| Compound | Symmetry | System | Method | Result |
|---|---|---|---|---|
| LaSn | #221 | - | GGA-PBEsol | cell volume per atom 29.7 Å3/atom |
| Br2ITl | #194 | - | SevenNet-l3i5 (machine-learned potential) | C11 8.62 GPa; C12 6.69 GPa; C13 9.06 GPa; C33 17.18 GPa; C44 0.10 GPa |
| C12Cl8N4S2 | C2/m | at 2 GPa | r2SCAN+rVV10 | cell volume per atom 14.9 Å3/atom |
| FeIS2 | #12 | - | HSE | maximum local spin moment 1.132 Bohr magnetons |
| PS2Sc4Se | #74 | Imma site ordering, fraction of unlike pairs = 46% | GGA-PBEsol | cell volume per atom 18.0 Å3/atom |
| CuS2Y | #12 | - | DFT-LDA | CBM effective mass 0.78 m_0 |
| CuF4Ge | #15 | at a pressure of 9 GPa | r2SCAN0 | maximum local spin moment 0.852 Bohr magnetons |
| C2H6Zn | #14 | - | r2SCAN+D4 | cell volume per atom 9.2 Å3/atom |
| B4Co3Fe4Pt | #38 | - | vdW-DF-cx | net spin moment 0.89 μ_B/atom |
| C2Fe2Sm | #139 | biaxial ε_∥ = +3%, (100) plane | v2-sregTM | D(E) averaged from about 0.2 eV below to about 0.2 eV above E_F 1.153 states/eV per atom; spin polarization near the Fermi level 57.65 %; maximum local spin moment 5.361 Bohr magnetons |
| Sc3BiTe5Se | P21/m | - | DFT-LDA | theoretical bandgap energy 0.43 eV |
| Au2CeSn2 | #139 | - | HSE | theoretical bandgap energy 0.00 eV |